Formula  Symmetry  Case  Functional  Remark  Result
Fe4MnPd3  P4/mmm  -  HISS  -  near-Fermi-level density of states (DOS, window half-width ≈ 0.2 eV) 0.314 states/eV per atom; near-E$_{F}$ spin polarization -40.83 %; largest atomic spin magnetic moment 3.912 μ_B
TaCo  Pnma, No. 62  -  BEEF-vdW  -  near-Fermi-level density of states (DOS, window half-width ≈ 0.2 eV) 0.717 states/eV per atom
Sc$_{4}$RuCo  I422, No. 97  P = 8 GPa  r2SCAN  -  near-Fermi-level density of states (DOS, window half-width ≈ 0.2 eV) 0.889 states/eV per atom
Zr$_{4}$GeCdC$_{2}$  P-6m2, No. 187  -  LDA  -  near-Fermi-level density of states (DOS, window half-width ≈ 0.2 eV) 0.530 states/eV per atom
Au$_{2}$InBi  P4/mmm, No. 123  -1.5% [100] uniaxial strain  rMGGAC  doubtful: the run may have ended in a false, metastable or unconverged electronic or spin state  near-Fermi-level density of states (DOS, window half-width ≈ 0.2 eV) 0.414 states/eV per atom; average v$_{F}$ 10.12 10⁵ m/s
Ag$_{3}$C  P6$_{3}$22, No. 182  at the lattice parameters of Pd$_{3}$C  HSE06  -  near-Fermi-level density of states (DOS, window half-width ≈ 0.2 eV) 0.495 states/eV per atom
Hf$_{6}$NiPt  Pm-3, No. 200  at the lattice parameters of Nb$_{6}$NiPt  HSE06  -  near-Fermi-level density of states (DOS, window half-width ≈ 0.2 eV) 0.647 states/eV per atom
MoCu3Co2  P-6m2  -  PBEsol+SOC  -  near-Fermi-level density of states (DOS, window half-width ≈ 0.2 eV) 0.936 states/eV per atom; largest atomic spin magnetic moment 1.662 μ_B; largest magnitude of the atomic orbital moment μ$_{L}$ 0.079 μ_B
Rh5Al3  Cmmm  -  TM  -  near-Fermi-level density of states (DOS, window half-width ≈ 0.2 eV) 0.567 states/eV per atom
NpS$_{2}$  P4/nmm, No. 129  -  PBEsol+SOC  -  near-Fermi-level density of states (DOS, window half-width ≈ 0.2 eV) 1.754 states/eV per atom; largest atomic spin magnetic moment 3.104 μ_B; largest magnitude of the atomic orbital moment μ$_{L}$ 2.696 μ_B
FePt6Ni  P4/mmm  -2% biaxial strain in the (001) plane  PBEsol  -  near-Fermi-level density of states (DOS, window half-width ≈ 0.2 eV) 1.127 states/eV per atom; largest atomic spin magnetic moment 3.093 μ_B; elastic strain energy 13.17 meV per atom; mean in-plane stress σ$_{∥}$ (positive = tensile) -7.720 GPa
UPS  P4/nmm  -  r2SCAN  -  near-Fermi-level density of states (DOS, window half-width ≈ 0.2 eV) 0.728 states/eV per atom; near-E$_{F}$ spin polarization 77.66 %; isotropic shear modulus μ (Hill approximation) 62.29 GPa; Young's modulus E in the Hill approximation 152.8 GPa; C$_{11}$ 179.1 GPa; C$_{12}$ 60.32 GPa
CoPd$_{5}$  R32, No. 155  biaxially strained by -3% in the (0001) plane, cell otherwise fixed  TASK  -  near-Fermi-level density of states (DOS, window half-width ≈ 0.2 eV) 0.906 states/eV per atom; near-E$_{F}$ spin polarization -70.94 %; largest atomic spin magnetic moment 2.353 μ_B
Re1 S6 V2  Cm  ε_[010] = +0.75%, uniaxial  r2SCAN+rVV10  -  near-Fermi-level density of states (DOS, window half-width ≈ 0.2 eV) 0.409 states/eV per atom; elastic strain energy 0.577 meV per atom; uniaxial normal stress (compression negative) 1.475 GPa
Hf3ZrSb4O2  Amm2  -  vdW-DF3-opt1  -  near-Fermi-level density of states (DOS, window half-width ≈ 0.2 eV) 0.174 states/eV per atom
W$_{2}$ReTe$_{4}$Se$_{2}$  P3m1, No. 156  -  HSE06  -  near-Fermi-level density of states (DOS, window half-width ≈ 0.2 eV) 0.130 states/eV per atom